First-principles data

tetragonal Ba2SrSn3O9 (P4/mmm, #123), -3% biaxial strain in the (001) plane by GLLB-SC -> theoretical band gap 3.80 eV
hexagonal InTe (P63/mmc, #194), +1.5% uniaxial strain along [11-20] by PBE+D3(BJ) -> min. optical phonon freq. at Γ (imag. as negative) 16.51 cm⁻¹
cubic BaSrTiSnO6 (F-43m, #216) by PBEsol (remark: doubtful) -> electron effective mass 3.04 mₑ
tetragonal CdZn2P2 (P-42m, #111), at 10 GPa by PBEsol -> average volume per atom 17.5 Å3/atom
tetragonal SrAl2ZrO6 (P4/mmm, #123) by HSE06@PBE -> theoretical minimum direct energy gap 4.325 eV
tetragonal Ba3CaAs2O (P4/mmm, #123) by PBE -> DOS within ~0.2 eV of E_F 0.205 states/eV per atom
CoN (F-43m) by PBEsol -> average volume per atom 9.2 Å3/atom
Mg2SnSiN4 (I-4) by vdW-DF-cx -> theoretical minimum direct energy gap 2.591 eV